First-principles data

- CrCoS2Br2, 2D sheet: PBEsol+U (remark: doubtful) work function 5.93 eV